First-principles data

1. Ag2Cr3SbS8 (R-3m): r2SCAN meta-GGA formation energy from the elements -0.7 eV per atom
2. PtCrSbO₆ (P4₂nm, no. 102): r2SCAN+U formation energy from the elements -1.6 eV per atom
3. YInTe₃ (Ama2, no. 40): r2SCAN+rVV10 formation energy from the elements -1.0 eV per atom
4. ordered Mg₀.₅Cd₀.₅Se (P-4m2, no. 115): r2SCAN+rVV10 formation energy from the elements -1.1 eV per atom
5. CsBa₂Cr₂F₁₁ (I4/mmm, no. 139): r2SCAN+U formation energy from the elements -3.6 eV per atom
6. MnScO₃ (P2₁/c, no. 14): r2SCAN+U formation energy from the elements -2.9 eV per atom
7. Er₂Mo₂C₃ (C2/m, no. 12): r2SCAN meta-GGA formation energy from the elements -0.5 eV per atom
8. LaGeTeO₆ (P312, no. 149): r2SCAN meta-GGA formation energy from the elements -2.0 eV per atom
9. AgZnRhF₆ (P-31c, no. 163): r2SCAN meta-GGA formation energy from the elements -1.9 eV per atom
10. layered perovskite Li₂La₂Ti₃O₁₀: r2SCAN meta-GGA formation energy from the elements -3.4 eV per atom
11. Au₃TaTe₄ (P-43m, no. 215): r2SCAN+rVV10 formation energy from the elements -0.2 eV per atom
12. Li₂ZnGeS₄ (Pc, no. 7): r2SCAN meta-GGA formation energy from the elements -1.0 eV per atom